Calculations on Ta substituting for Al at the Σ5 (310)[001] symmetric tilt grain boundary in IrAl with the CsCl structure (Al-site substitution at the site of greatest compression, GB area per solute 0.85 nm²) with DFT-r2SCAN (remark: not checked against measurements) yield a segregation energy from a substitutional site in bulk IrAl (negative if bound) of -1.09 eV.

With RPBE, we obtain for IrAl(110)/SiO2(0001) coincidence interface (α-quartz, O-terminated), Cu on Ir site (areal solute density 1/1.27 nm⁻², commensurate 10:6 surface cells, θ = 0°, ε(SiO2) = 1.4%, -0.6%) (remark: not checked against measurements; an idealized interface, with no sites tried inside the SiO2; the partner has distorted) a segregation energy from a substitutional site in bulk IrAl (negative if bound) (most stable site) of -1.98 eV.